| Crystal | Symmetry | System | Functional | Remark | Result |
|---|---|---|---|---|---|
| sapphire (alumina) | - | Mn interstitial, orientation-averaged, defect charge +3, spin moment 2 μ$_B$, concentration 1·10²⁰ cm⁻³, neglecting scattering by free electrons and holes | HSE06 (partly with r²SCAN force constants) + T-matrix and Boltzmann transport | the same calculation in r2SCAN missed its lab check on dopants that give free carriers; the defect's scattering is probably a little low; leaves out scattering by the defect's spin or reorientation | lattice thermal conductivity at 200 K 44.3 W/(m K); lattice thermal conductivity at 400 K 20.4 W/(m K); lattice thermal conductivity at 600 K 14.0 W/(m K) |
| α-cristobalite SiO$_2$(101) with a single-silanol density of 4.9 nm⁻² | - | band of the O-H stretch of hydrogen-bonded OH bonded to Si (the higher in wavenumber of 2 such; one mode per cell) at the reacting site after the step Hf-O-H* + AlMe3 → Hf-O-AlMe2* + CH4 (earlier: HfCl4 binds at O-H and loses Cl as HCl, then H2O replaces the grafted group's Cl with OH, releasing HCl (three times)), 1.6 nm² surface cell | DFT (PBEsol) | the product may have lower forms | mean length of the stretching bonds 0.989 Å |
| β-silicon nitride | P6$_3$/m | N vacancy defect adjacent to Si-site C, N site surrounded by 3 Si atoms averaging 1.74 Å away, m$_{tot}$(q = 0) = 1 μB, m$_{tot}$(q = -1) = 0 μB, q = 0 not in its ground-state configuration | DD-r²SCAN | from an extrapolated curve; such barriers missed their lab check, and real ones can be far lower | classical capture barrier from the configuration-coordinate curves (hole capture at charge -1) 2.49 eV |
| 4H-silicon carbide | - | Si-site Mg adjacent to C-site B, C k site and Si k site, total magnetization 0 μB at defect charge -1 and 1 μB at -2, relaxed to a metastable local minimum at charge -1 | HSE06 hybrid DFT | such barriers missed their lab check, and real ones can be far lower | classical capture barrier from the configuration-coordinate curves (electron capture at charge -1) 0.45 eV; Marcus capture barrier (electron capture at charge -1) 0.48 eV; classical capture barrier from the configuration-coordinate curves (hole capture at charge -2) 2.21 eV; Marcus capture barrier (hole capture at charge -2) 1.20 eV |
| tantalum (Ta) | Im-3m | P interstitial, ground-state site, P–Ta coordination number 6, phosphorus uptake from PH$_3$ with H$_2$ evolution | r²SCAN+rVV10 on rescaled r²SCAN geometries | not checked against measurements | solution energy (without zero-point energy) -0.01 eV; solution energy (with zero-point energy from r2SCAN) -0.16 eV |
| c-boron nitride | - | B-site Mg, lowest-energy structure taken separately for each charge | DD-r²SCAN | not checked against measurements | isotropic principal value of the elastic dipole (positive if it expands the crystal) (charge -1, Fermi level at the valence band top) 25.9 eV |
| the reaction CH3NCH* → CH3N* + CH* on Al-terminated D023-ZrAl3(110) | - | - | harmonic transition-state theory on RPBE//rev-vdW-DF2 | - | log10 of the forward rate constant in s⁻¹ (200 °C) 0.0; log10 of the forward rate constant in s⁻¹ (300 °C) 2.2; log10 of the forward rate constant in s⁻¹ (400 °C) 3.8; log10 of the backward rate constant in s⁻¹ (300 °C, per site at unit coverages) -0.9 |
| a-InGaZnO (In:Ga:Zn = 2:3:1) | - | In atom (with a share of the trapped electrons; neighbours O at 2.12, 2.12, 2.13 and 2.16 Å; nearest metal Ga at 3.07 Å; 2.04 Å from the defect) at an O vacancy (charge 0; the missing O was bonded to 2 In and 2 Ga; nearest metals Ga at 1.6 Å, In at 2.0 Å, In at 2.2 Å, Ga at 2.2 Å and Zn at 3.5 Å) | r2SCAN meta-GGA | a learned potential made the glass | gain of s electrons in the atom's sphere (relative to the same atom without the defect) 0.05 |
| interstitial O near the a-HfO$_2$/a-InGa$_3$Zn$_2$O$_8$ interface | - | 0.0 Å into the amorphous HfO2 from interface 2, bonded to 2 O at charge +2, bonded to 2 Hf + 1 In + 1 Zn at charge -2, Fermi level at the VBM of amorphous InGa3Zn2O8, against O2 molecules | HSE06 hybrid DFT | one site in one model; includes a wider rearrangement of the stack; the defect moves or rebonds away from this site; not converged with the cell's size; not checked against measurements | formation energy (charge -1) 2.64 eV; formation energy (charge -2) 4.16 eV |
| Mo(110) with no preadsorbed species | - | band of the rock of CH2 bonded to C and three Mo (one mode per cell) at the reacting site after the step ZnEt2 → ZnEt* + Et*, 1.1 nm² surface cell | rev-vdW-DF2 | not checked against measurements; the product may have lower forms | infrared intensity (per cell, field normal to the surface) 0.0 km/mol |
| gold (Au) | Fm-3m | free-standing (111) nanofilm (thickness 0.71 nm), 3 atomic planes, ordered array of 6.8 H adatoms per nm² on the upper surface, at 300 K, current flow in the [10-1] direction | PBEsol on rescaled r²SCAN geometries | not checked against measurements | ballistic conductance per width 6.57 G₀/nm; ballistic conductance per cross-sectional area 0.720 ×10¹⁵ S/m²; ratio to the bulk's ballistic conductance per area 0.784; ratio to the bulk's conductivity (at the same constant relaxation time) 0.586; ratio to the clean film's ballistic conductance (along the same crystal direction) 0.722 |
| Ta substituting for Al at the Σ5 (310)[001] symmetric tilt grain boundary in RhAl with the CsCl structure | - | solute swapped for an Al atom 1.9 Å from the plane of the boundary, one per 0.84 nm² of boundary area | r2SCAN meta-GGA | not checked against measurements | segregation energy from a substitutional site in bulk RhAl (negative if bound) -0.94 eV |
| 4H polytype of SiC (P6₃mc) with manganese substituted for 6.25% of its silicon atoms (3.0×10²¹ dopants per cm³) | - | periodic array of neutral dopants, site beside 4 C (quasi-cubic), at the undoped r2SCAN lattice, a competing form, moved to the site beside 4 C (hexagonal), site symmetry 3m | r2SCAN meta-GGA | not checked against measurements | energy relative to the preferred form with site symmetry 3m 0.02 eV; mean nearest-neighbor distance of Mn 1.957 Å; shortest nearest-neighbor distance of Mn 1.952 Å; longest nearest-neighbor distance of Mn 1.971 Å; displacement of Mn from the lattice site 0.00 Å; magnetic moment per dopant 3 μB |
| thermal Cu(hfac)(cod)/(CH₃)₂NNH₂ ALD process for Cu on Cu(111) | - | doses: 10 Pa for 2 s then 100 Pa for 10 s, with 5 s purges, cod: 1,5-cyclooctadiene, hfac: hexafluoroacetylacetonate | a mean-field microkinetic model on rev-vdW-DF2 (worse than guessing on published processes) | this model missed its lab check; the precursor already loosens a ligand as it lands; the model has no sink for the precursor's carbon, so any that stays limits growth; rests on which adsorbates are assumed to crowd each other; the precursor may go on decomposing, so the real window may end far lower; the film may be impure | lowest temperature of the ALD window (scanned from 50 to 400 °C) 150 °C |
| CHCHCCHCCH/Ir(100) adsorption system | - | - | r²SCAN+rVV10//rev-vdW-DF2 | the same calculation in rev-vdW-DF2 missed its lab check | formation energy (against CH4(g) and H2(g)) 4.89 eV |
| NiSi | Pnma | randomly placed Co atoms on Ni sites, 12.0 per 100 lattice sites, or 24% of the Ni sites, atoms at rest, averaged over directions | r²SCAN + Kubo-Greenwood on PBEsol geometries | over 15% unsure, as the sampled cells differ | residual resistivity 29.9 μΩ cm; residual resistivity per defect concentration 2.5 μΩ cm per % of sites |
| non-crystalline Ga-Zn oxide of metal composition Ga:Zn = 1:5 | - | Zn atom (bonded to 5 O; to 4 O without the defect; 2.36 Å from the defect) at interstitial H (charge -1; as a hydroxyl; nearest metals Zn at 2.2 Å, Zn at 2.3 Å, Zn at 2.3 Å, Zn at 2.4 Å and Zn at 2.5 Å) | HSE06 on r²SCAN geometries | such values missed their lab check; a learned potential made the glass; it may ionize in a larger cell; metals trap two of the electrons, and in HSE06 such forms are almost never as stable as charge +1 | quadrupole coupling C_Q of ⁶⁷Zn 17.1 MHz |
| SiH$_3$CH$_3$(ads) on Si-terminated t-MoSi$_2$(112) (I precoverage = 5.6 nm⁻²) | - | supercell area of 1.24 nm² | RPBE//rev-vdW-DF2 | the same calculation in rev-vdW-DF2 missed its lab check on clean surfaces; the surface itself rearranges; the search may have missed a lower arrangement of the layer | adsorption energy (negative if bound) 0.27 eV; change in adsorption energy from the clean surface (positive if weaker) 0.13 eV |
| one Ta atom dissolved in the fluorosilicate dielectric (SiOF) with 7% F | - | for q = 0, averaged over cells with only the lowest-energy site of each counted | r2SCAN meta-GGA | this method missed its lab check; the glass is a bond-switching model | distance from Ta to its nearest atom 1.87 Å |
| reaction HBr* → Br* + H* on Sc/Si-terminated ScSi(010) (axes c < a < b) | - | - | harmonic transition-state theory on rev-vdW-DF2 | this method missed its lab check on barriers; the saddle is mainly another motion than the bond's breaking | log10 of the forward rate constant in s⁻¹ (200 °C) 12.3; log10 of the forward rate constant in s⁻¹ (300 °C) 12.3; log10 of the forward rate constant in s⁻¹ (400 °C) 12.3; log10 of the backward rate constant in s⁻¹ (300 °C, per site at unit coverages) -9.9; log10 of the reaction probability per collision from the gas (300 °C) 0.0 |
| decomposition of surface-bound SiHCl$_3$ to surface-bound SiHCl$_2$ and chlorine adatom on Rh(100) | - | - | optB88-vdW//rev-vdW-DF2 | the same calculation in rev-vdW-DF2 missed its lab check; it probably has a faster way to split; further bonds break past the saddle | activation barrier from the adsorbed reactant 0.13 eV; energy of the transition state relative to the gas-phase reactant -0.57 eV |
| Br-doped InGaZnO$_4$ (R3m, 2.78% of O sites substituted, 1.4×10²¹ cm⁻³) | - | Ga and Zn in different layers, q = 0 dopant with periodic images, nearest neighbors 1 Ga and 3 Zn, r2SCAN lattice of the undoped host, site point group m, no SOC | LAK on r²SCAN geometries | not checked against measurements | Fermi level above the conduction band edge (undoped host with as many electrons in rigid bands) 1.309 eV; density of states at the Fermi level (undoped host with as many electrons in rigid bands) 2.1e+21 per eV per cm³ |
| Zn_2/1T-HfS$_2$ (monolayer) | - | lowest-energy non-flat-lying structure | r²SCAN+rVV10 | - | shortest Zn-Zn distance within the cluster 2.45 Å; shortest distance to a surface S atom 2.43 Å; net Bader charge on the cluster 0.79 e; net Hirshfeld spin moment on the cluster 0.6 μB; adhesion energy against the free cluster frozen in this shape (positive if bound) 0.88 eV |
| (-111) face of monoclinic-phase HfO$_2$ hydroxylated to 2.3 terminal and 2.3 bridging OH nm⁻² with 2.3 coadsorbed H$_2$O nm⁻² | - | surface O atom (bonded to H and Hf, and to Mo of the adsorbate; accepting an H bond from O; level with the adsorbate-free surface's top heavy atom) beside intact adsorbed MoO2Cl2, coverage 0.76 × 10¹⁴ cm⁻² | HSE06 ΔSCF on r²SCAN+rVV10 geometries | its lab check passed, but had no case like this; a bond of the surface opens | core-level O 1s binding energy (from the vacuum level of the adsorbate-free surface, calibrated to one measured line) 536.50 eV; core-level O 1s binding-energy shift (relative to the substrate's own line) 1.78 eV |